Simulation summary

LaPt4Al3 [R-3m], Zn substituting for Al (8-fold site), 1 in 21 by optB88-vdW -> mean density of states in a window of roughly ±0.4 eV centred on E_F 0.306 states/eV per atom
Al7Ag4Ca3 [No. 2] by v2-sregTM -> mean density of states in a window of roughly ±0.4 eV centred on E_F 0.382 states/eV per atom